Computed values

Within rev-vdW-DF2//r2SCAN+rVV10, MeOH adsorbed on fluorinated α-Al2O3(0001), with 15.3 bridging F per nm² (coverage 0.73 per nm², intact) (remark: not checked against measurements) is found to have an adsorption energy (negative if bound) of -0.19 eV.
MgCp2 adsorbed on α-cristobalite SiO2(101) with 4.9 single silanols per nm² (associative (non-dissociative) adsorption at 0.61 nm⁻²) was studied in HSE06-D3//r2SCAN+rVV10 (remark: the same calculation in r2SCAN+rVV10 missed its lab check; partly dissociated, with a bond stretched by over 18%), where its adsorption energy (negative if bound) equals -0.92 eV.
fluorinated m-HfO₂(1̄11) (18.3 F/nm²) with adsorbed NH₃ (associative (non-dissociative) adsorption at 0.76 nm⁻²) was studied in RPA@PBEsol//r2SCAN+rVV10 (remark: not checked against measurements; the surface is metastable, as it has a lower form; a bond of the surface opens), where its adsorption energy (negative if bound) equals -1.37 eV.
AlCl₃ adsorbate on a bare silicon (100) substrate, p(2×2) buckled-dimer surface (associative (non-dissociative) adsorption at 0.85 nm⁻²) was studied in r2SCAN+rVV10 (remark: this method missed its lab check; counts from the monomer, though the vapour can be largely dimers), where its adsorption energy (negative if bound) equals -2.21 eV.